| Formula | System | Method | Remark | Result |
|---|---|---|---|---|
| Σ9 (114)[1-10] symmetric tilt grain boundary in CsCl-type NiAl | - | RPBE | not checked against measurements | work of separation 3.05 J/m² |
| the gas-phase reaction Lu(NEt2)3 → LuH(NEt2)2 + EtN=CHMe | - | ωB97M-V//PBE0-D3(BJ) | not checked against measurements; the saddle lies below the separated products | activation enthalpy at 298 K (one step) 81.6 kJ/mol; Gibbs energy of activation at 298 K and 1 bar (one step) 84 kJ/mol; Gibbs energy of activation at 500 K and 1 bar (one step) 85 kJ/mol; Gibbs energy of activation at 700 K and 1 bar (one step) 86 kJ/mol |
| non-crystalline In–Ga–Zn oxide with [In]:[Ga]:[Zn] = 10:1:1 | 10 O atoms (those within 4 Å of the defect) at an O vacancy (charge +2; the missing O was bonded to 3 In; nearest metals In at 2.3 Å, In at 2.5 Å, In at 3.0 Å, In at 3.2 Å and In at 3.5 Å) | r2SCAN | not checked against measurements; a learned potential made the glass; without the cell's charged background, about 0.2 eV higher per unit of positive charge | mean initial-state O 1s binding-energy shift (relative to the same atoms without the defect) 0.19 eV |
| a free-standing (110) film of 10 cation layers cut from rock salt (Fm-3m) MgO | 2×2 cell, with 2 HCl taken up on each face per 50 Å² cell | r2SCAN+rVV10 | not checked against measurements | mean bond length of Cl bound to 2 cations (at the surface) 2.40 Å; mean Bader charge of Cl bound to 2 cations (at the surface) -0.82 e; mean bond length of O bound to 4 cations (at the surface) 1.95 Å; mean Bader charge of O bound to 4 cations (at the surface) -1.62 e; mean bond length of OH bound to 4 cations (at the surface) 2.16 Å; mean Bader charge of OH bound to 4 cations (at the surface) -0.88 e |
| non-crystalline In–Ga–Zn oxide with [In]:[Ga]:[Zn] = 4:2:3 | O atom (bonded to 2 In, 1 Ga and 1 Zn; 3.20 Å from the defect) at an O vacancy holding one H (charge +1; as H on metal; the missing O was bonded to 1 In, 1 Ga and 1 Zn; nearest metals Ga at 1.9 Å, Zn at 2.3 Å, In at 2.6 Å, Zn at 3.0 Å and In at 3.5 Å) | LAK on r2SCAN geometries | such values missed their lab check; a learned potential made the glass; the sign means little, as η is near 1 | quadrupole coupling C_Q of ¹⁷O 2.72 MHz |
| cerium-doped o-HfO2 (Pbcn), dopant content 12.5% of cation sites | 0 GPa, Hf28Ce4O64 quasirandom supercell, single configuration | PBEsol | not checked against measurements | energy relative to the polar Pca21 phase 61.8 meV per formula unit |
| CH2NH2 on the Al-terminated (110) surface of Al3Ti | - | r2SCAN+rVV10//rev-vdW-DF2 | the same calculation in rev-vdW-DF2 missed its lab check | formation energy (against CH4(g), NH3(g) and H2(g)) 0.59 eV |
| Ni(acac)2 adsorbed on Ni/Si-terminated NiSi(111) precovered with 1.3 acac per nm² | 1.54 nm² cell, acac: acetylacetonate | RPBE//rev-vdW-DF2 | the same calculation in rev-vdW-DF2 missed its lab check on clean surfaces | adsorption energy (negative if bound) 0.88 eV |